Computed values

amorphous InGaZnO4 of low density (5.53 g/cm³), Ga atom (neighbours O at 1.79, 1.83, 1.89 and 1.95 Å; nearest metal Zn at 2.82 Å; 3.06 Å from the defect) at an O vacancy (charge +2; the missing O was bonded to 1 In and 2 Ga; nearest metals In at 2.3 Å, Ga at 2.5 Å, Zn at 2.9 Å, Ga at 3.1 Å and Ga at 3.5 Å) by r²SCAN (remark: such values missed their lab check; a learned potential made the glass) -> NQCC C_Q for Ga-71 -20.0 MHz, asymmetry η_Q of the quadrupole coupling tensor 0.46